Formula & Symmetry & System & Method & Result \\
\hline
beta-platinous iodide & - & (010) facet, 8.5 Å thick film & DFT (PBEsol) & average nearest-neighbour interatomic distance 2.587 Å; extent of the slab's atomic coordinates along the surface normal 5.816 Å; min. internuclear distance 2.546 Å \\
TiPN3 & Amm2, #38 & carbon-for-nitrogen substitution (C_{N}) (next to 1 P), substituted fraction x = 1/18 & RPBE & net spin magnetisation per cell 1 Bohr magnetons; maximum atom-resolved spin moment 0.517 Bohr magnetons \\
La2YLuO6 & P3m1, #156 & (11-20) facet, 7.5 Å thick film & DFT (PBEsol) & average nearest-neighbour interatomic distance 2.193 Å; extent of the slab's atomic coordinates along the surface normal 5.995 Å; min. internuclear distance 2.098 Å \\
Ta2NbIr & Fm-3m, #225 & neutral antisite iridium on the niobium sublattice (Ir_{Nb}), 32 atoms per supercell & rev-vdW-DF2 & mean density of states in a window of roughly ±0.4 eV centred on EF 0.687 states/eV per atom \\